DFT results

[DD-PBE0 on HSE06 geometries] 4H-silicon carbide in P6_3mc, V_Si–H_i center, 4H polytype, charge -2, spin 1/2, on the quasi-cubic site of Si, about C1 symmetry, nucleus: C with 4 Si at 1.87 to 1.90 Å, 2.91 Å from the atom with the most spin: ¹³C Fermi contact term a = 15.1 MHz, b(¹³C) (where A∥ = a + 2b) = 4.43 MHz, net spin within the atom's Voronoi cell = 0.040 electrons